r2SCAN run on Mo (Im-3m), in tension along [211], other stresses relaxed finished: minimum eigenvalue of the acoustic tensor at 17.5% tensile strain = 23.5 GPa
r2SCAN run on LiTaO3 (R3c), LiNbO3-type crystal, 1D strain normal to (0001), transverse cell dimensions held constant (remark: past the first instability in r2SCAN) finished: minimum eigenvalue of the acoustic tensor at 12% tensile strain = -9.0 GPa, minimum eigenvalue of the acoustic tensor at 16.8% tensile strain = -43.7 GPa
r2SCAN run on Rh (Fm-3m), sheared along [001] on (110), cell otherwise free to relax (remark: run without spin, though a magnetic state lies lower at the highest stress) finished: minimum eigenvalue of the acoustic tensor at 7% shear strain = 100.2 GPa, minimum eigenvalue of the acoustic tensor at 10.5% shear strain = 72.8 GPa
r2SCAN run on InP (F-43m), uniaxial tension along [100] superimposed on a constant hydrostatic tensile stress of 2 GPa, other stress components relaxed, stress and strain relative to the hydrostatic state finished: minimum eigenvalue of the acoustic tensor at 30% tensile strain = 3.3 GPa